First-principles data

* bare Si0.5Ge0.5(100), with buckled dimers (p(2×2)), C atom (bonded to 3 H and C; one of 2 alike) of intact adsorbed Ru(EtCp)2, coverage 0.82 per nm²: r2SCAN ΔSCF on r2SCAN+rVV10 geometries (remark: not checked against measurements; one random arrangement of the alloy; partly dissociated, with a bond stretched by over 18%) core-level C 1s binding-energy shift (relative to C bonded to 3 H and C in gaseous Ru(EtCp)2) -0.32 eV, initial-state part of the C 1s shift (relative to C bonded to 3 H and C in gaseous Ru(EtCp)2) 1.09 eV, final-state (screening) part of the C 1s shift (relative to C bonded to 3 H and C in gaseous Ru(EtCp)2) -1.41 eV
* EtOH adsorbed on amorphous Ta2O5 with 4.7 OH per nm², undissociated, 0.79 molecules/nm²: RPBE-D3//r2SCAN+rVV10 (remark: not checked against measurements; one small patch, and a learned potential made the glass; the surface is metastable, as it has a lower form) binding energy to the surface (negative if bound) -0.87 eV
* H12Si108 model of a-Si:H with 10% H, reaction Si-H + NH3 → Si-NH2 + H2 of one molecule with one Si-H bond, cleaving one typical 1.5 Å bond, attacked Si center with r_Si–H = 1.50 Å and r_Si–Si = 2.33/2.35/2.48 Å, leaving H coordinated by 1 Si: PBE0-D3(BJ) on r2SCAN+rVV10 geometries (remark: a learned potential made the glass; the molecule is no longer intact at the start) calculated Γ-point band gap of the supercell in the pre-reaction complex 2.08 eV
* monoclinic ZrO2 (space group P21/c), Si on Zr's site next to Si on Zr's site, charge 0, C1 symmetry, atom: the defect's Si with the shorter distance to its nearest O, with 4 O as neighbours: r2SCAN meta-GGA maximum eigenvalue of the atom's 3×3 on-site Hessian block (all other atoms frozen) 48.6 eV/Å², second-largest eigenvalue of the single-atom Hessian (all other atoms frozen) 40.5 eV/Å², lowest eigenvalue of the single-atom Hessian (all other atoms frozen) 29.5 eV/Å²
* non-crystalline In-Ga oxide of metal composition In:Ga = 2:1, In atom (bonded to 6 O at 2.13 to 2.32 Å), quenched structure 6, no defects: HSE06 on r2SCAN geometries (remark: such values missed their lab check, which had only other elements; a learned potential made the glass) ¹¹⁵In NQCC (C_Q) -176 MHz
* tetragonal (P42/nmc) Hf0.5Zr0.5O2 with N on 3.12% of the anion sites and compensating vacancies on 1.56% of the O sites, clamped to the polar phase's (111) plane at -2% biaxial strain, in its own lowest orientation, one quasi-random Hf16Zr16O61N2 cell: r2SCAN+rVV10 N effective coordination number 3.8, average bond distance of N to its bonded neighbors 2.148 Å
* clean 2×1-reconstructed Si(001) surface, band of the rock of SnH2 bonded to Ge (mixed with the torsion of SnH2 bonded to Ge; one mode per cell) at the reacting site after the step SnH4(g) → SnH3* + H* (at neighbouring atoms of two dimers in one row (bare Si and bare Ge)), computational cell 2.4 nm² in area: GGA-PBEsol (remark: the product may have lower forms) band position (harmonic approximation) 365 cm^-1
* cubic Y2O3 (space group Ia-3), Hf_Y–O_i center, charge 0, spin 1/2, on the Y site with 6 O at a mean 2.28 Å, about C1 symmetry, nucleus: Y with 7 O at 2.23 to 2.52 Å, 2.52 Å from the atom with the most spin: r2SCAN on HSE06 geometries (remark: this charge is never the stable one) spin density integrated over the atom's Voronoi cell 0.005 electrons
* ordered Ga0.5Al0.5Sb (space group P-4m2), Pt_Ga center, ordered alloy: HSE06 hybrid DFT (remark: a lower state may be missing) luminescence band width at room temperature for capture of an electron by the defect with charge 0 0.19 eV
* reaction MoCl4* + H* → MoCl3* + HCl* on Mo(321) precovered with 10.8 H per nm², slab area 1.11 × 10⁻¹⁴ cm² per cell: optB88-vdW//rev-vdW-DF2 (remark: the same calculation in rev-vdW-DF2 missed its lab check on clean surfaces' barriers; an adsorbed state may be short-lived; it may split as it lands; the layer rearranges into a higher form than its reference, and a lower one may exist; only an estimate, as no saddle converged) reaction barrier referenced to the separately adsorbed reactants 2.01 eV
* OCH3-terminated α-cristobalite SiO2(101) at 4.9 OCH3 nm⁻², etch step (*O)3Si(OCH3) + HF(g) + H2O(g) → (*O)3SiF + CH3OH(g) + H2O(g) (HF replacing OCH3, with H2O as the proton's relay), simulation box with 1.63 nm² in-plane area: r2SCAN+rVV10 change in outward dipole moment per cell after the reaction step and removal of any gaseous product, relative to the surface before the step -0.07 e Å
* (111)-oriented rock-salt MgO/ZnO superlattice, 3/1 cation-plane sequence, zero-stress R-3m structure, pseudocubic axis convention a ≤ b ≤ c: GGA-PBEsol (remark: not checked against measurements) lattice constant a 4.225 Å, length of lattice vector b 4.225 Å, unit-cell edge length c 4.225 Å, V_cell/Z 18.86 Å³, largest deviation of α, β or γ from 90° 0.1 °
* 4H-SiC (space group P63mc), Cl on C's site next to Sc on Si's site, 4H polytype, charge -1, spin 1/2, on the hexagonal site of C and the quasi-cubic site of Si, about C1 symmetry, nucleus: C with 4 Si at 1.84 to 1.90 Å, 1.84 Å from the atom with the most spin: r2SCAN on HSE06 geometries spin density integrated over the atom's Voronoi cell 0.027 electrons
* amorphous SiO2 capped with amorphous ZrO2, Zr atom (bonded to 6 O at 1.94 to 2.32 Å; 3.5 Å from the defect's centre; 1.3 Å into the amorphous ZrO2 from the interface) at interstitial H (charge +1; 4.6 Å into the amorphous ZrO2 from the interface) in a stack: PBEsol ΔSCF on HSE06 geometries (remark: atoms' shifts narrowly missed their lab check; one small model of the interface) Zr 3d core-level shift relative to the same atom in the defect-free structure 0.21 eV, contribution of initial-state effects to the zirconium 3d XPS shift compared with the same atom without the defect 0.22 eV, final-state contribution to the Zr 3d core-level shift relative to the same atom without the defect -0.01 eV
* NiAl (space group Pm-3m), randomly placed Zr atoms on Al sites, 6.1 per 100 lattice sites, or 12% of the Al sites, atoms at rest, averaged over directions: r2SCAN + Kubo-Greenwood on PBEsol geometries residual electrical resistivity 48.6 μΩ cm, residual resistivity per unit defect concentration 7.9 μΩ cm per % of sites
* wurtzite AlN with Mg on 16.7% of the cation sites and Ti on 16.7% of the cation sites, (0001) film at -1% biaxial strain, one quasi-random Al32Mg8Ti8N48 cell, uniform polarization reversal through the layered hexagonal structure: GGA-PBEsol (remark: not checked against measurements) switching barrier Eb 292.2 meV per formula unit, reaction energy of polarization switching, E_final − E_initial, without dopant rearrangement -1.2 meV per formula unit, c-axis spontaneous polarization, half the polarization change on switching 128.8 μC cm⁻²